Computed values

[LDA] CN₄Nb₅ [R3̄m], under an applied pressure of 6 GPa (remark: doubtful): density of states within about 0.2 eV of the Fermi level = 0.462 states/eV per atom
[r2SCAN] C₄SiTa₂Ti [P3m1], P3m1 atomic arrangement with 30% mixed pairs: volume = 12.9 Å³ per atom
[MACE-MPA-0 (machine-learned potential)] Ca₂LuNi₇P₃ [I4̄m2]: energy of formation = -0.70 eV per atom
[HSE06] MgCd3S3Se [Fmmm]: energy of formation = -0.81 eV per atom
[PBEsol] Co₈Mn₄Pb₃Sn [Pm3̄m], ε_[001] = +0.8%, uniaxial: net moment = 1.27 μB per atom
[SevenNet-0+D3(BJ) (machine-learned potential)] K3MnO4 [I-42m] (remark: without LO-TO splitting): top optical phonon = 719 cm⁻¹
[r2SCAN] Co₃Cu₆TiZr₂ [Fmmm]: density of states within about 0.4 eV of the Fermi level = 0.377 states/eV per atom
[r2SCAN] AuMn₄Ta [F4̄3m] (remark: doubtful): longitudinal speed of sound in a polycrystal = 4.621 km/s, transverse speed of sound in a polycrystal = 2.744 km/s, elastic Debye temperature = 364.5 K
[evGW0@r2SCAN] Pb3Y2MoO9 [P-3m1]: computed band gap = 2.96 eV
[HSE06+D3(BJ)] HfSeS [P-3m1]: computed band gap = 1.02 eV
[PET-OMat-S (machine-learned potential)] Li2GaAlO4 [Pmn21]: shear modulus (Hill average) = 53.14 GPa, Young's modulus (Hill average) = 134.2 GPa, Poisson's ratio (Hill average) = 0.263, longitudinal speed of sound in a polycrystal = 6.963 km/s, transverse speed of sound in a polycrystal = 3.950 km/s, elastic Debye temperature = 594.5 K
[PBEsol] HfRh₄Zr [F4̄3m]: energy of formation = -0.61 eV per atom